Calculated properties

Task: estimate the PBE+U result for cubic RbTl2CrF6 (space group Fm-3m, no. 225).
Answer: computed Eg sampled on the k-grid (possibly larger than the full-zone gap, set to 0 when less than 0.1 eV) 3.42 eV

Task: estimate the HSE06@PBE result for o-hafnia (space group Pca21, no. 29) (uniaxial strain ∥ [100]: -1%).
Answer: computed smallest direct gap 6.593 eV
As measured, unstrained HfO2 (phase not stated) has a smallest direct gap of 5.9 eV.

Q: What does PBE give for hexagonal LuFe6GaGe5 (space group P-6m2, no. 187)?
A: The net magnetization is 0.00 μ_B/atom.

Q: What does PET-OMat-S (machine-learned potential) give for rhombohedral ZrTaC2 (space group R-3m, no. 166) (uniaxial strain ∥ [0001]: +1.2%)?
A: The strain energy per atom is 2.203 meV/atom and the uniaxial stress (tension positive) is 4.819 GPa.

Q: What does PET-OMat-S+D3(BJ) (machine-learned potential) give for orthorhombic Cs2AgAuI3Cl3 (space group Amm2, no. 38) (67% unlike-species pairs, Amm2 ordering)?
A: The average volume per atom is 35.6 A^3/atom.

Q: What does HSE06 give for a nanosheet of tungsten disulphide (WS2) (+1.5% equibiaxial in-plane strain)?
A: The valence band maximum below the vacuum level is 6.01 eV.

Q: What does PBE+D3(BJ) give for PbCdTe2 (space group R3m)?
A: The a is 4.533 Å, the unit cell dimension c is 24.99 Å, the density is 6.439 g/cm³ and the average nearest-neighbor distance is 2.884 Å.

Q: What does HSE06@PBE give for CdZrO2Br2 (space group P4mm)?
A: The computed smallest direct gap is 3.026 eV.

Task: estimate the r2SCAN result for orthorhombic Ca2TaO4 (space group Cmce, no. 64).
Answer: formation energy per atom -3.07 eV atom⁻¹

Task: estimate the PBEsol result for tetragonal Cr4MnFeB4 (space group P4/m, no. 83) (uniaxial strain ∥ [001]: -0.75%).
Answer: computed band gap 0.00 eV

Task: estimate the GW (G0W0 from PBE) result for rutile (titania) (shear strain of +4.5% between the [100] and [001] directions).
Answer: computed band gap 3.00 eV
When unstrained TiO2 (rutile, P42/mnm) is measured, the band gap is 3.02 eV (direct).

Q: What does PET-OMAD-S (machine-learned potential) give for monoclinic GaAlO3 (space group C2/m, no. 12) (shear strain of +5.4% between the [010] and [001] directions)?
A: The strain energy per atom is 5.254 meV/atom and the shear stress is 3.072 GPa.